According to DFT-r2SCAN, intermetallic CaYIn$_4$ in Pmmm has an electric field gradient V$_{zz}$ at Ca of -0.60 ×10²¹ V/m², a η$_Q$(Ca) of 0.47, a magnitude of e²qQ/h at the Ca site of 0.590 MHz, a position of the highest-frequency peak in the calcium NQR spectrum of 0.124 MHz, an electric field gradient V$_{zz}$ at Y of -4.51 ×10²¹ V/m² and a η$_Q$(Y) of 0.06.
According to r2SCAN+rVV10, aluminum monoselenide in P6$_3$/mmc has an electric field gradient V$_{zz}$ at Al of -3.46 ×10²¹ V/m², a η$_Q$(Al) of 0.00, a magnitude of e²qQ/h at the Al site of 12.3 MHz, a position of the highest-frequency peak in the aluminum NQR spectrum of 3.68 MHz, an electric field gradient V$_{zz}$ at Se of -7.66 ×10²¹ V/m² and a η$_Q$(Se) of 0.00.
At the DFT-r2SCAN level, intermetallic ZrNi$_4$Ir in F$\bar{4}$3m shows an electric field gradient V$_{zz}$ at Zr of 0.00 ×10²¹ V/m², an electric field gradient V$_{zz}$ at Ni of 1.28 ×10²¹ V/m², a η$_Q$(Ni) of 0.00, a magnitude of e²qQ/h at the Ni site of 5.02 MHz, a position of the highest-frequency peak in the nickel NQR spectrum of 2.51 MHz and an electric field gradient V$_{zz}$ at Ir of 0.00 ×10²¹ V/m².
According to DFT-r2SCAN, double perovskite Ca$_2$GaO$_6$Ta has an electric field gradient V$_{zz}$ at Ca of -2.16 ×10²¹ V/m², a η$_Q$(Ca) of 0.32, a magnitude of e²qQ/h at the Ca site of 2.13 MHz, a position of the highest-frequency peak in the calcium NQR spectrum of 0.452 MHz, an electric field gradient V$_{zz}$ at Ga of -0.61 ×10²¹ V/m² and a η$_Q$(Ga) of 0.33.